We ran r²SCAN on Y4PNS2 (space group P2/m) and found that its density of states at the Fermi level is 0.29 per eV per atom.
We ran r²SCAN on ScHfAu (space group C2/m) and found that its density of states at the Fermi level is 0.74 per eV per atom.